Crystal	Symmetry	Theory	Energy relative to the composition-weighted average of ScN and GaN in their Fm-3m forms [meV per atom]
ordered Sc0.75Ga0.25N	Pm-3m	GGA-PBEsol	62.22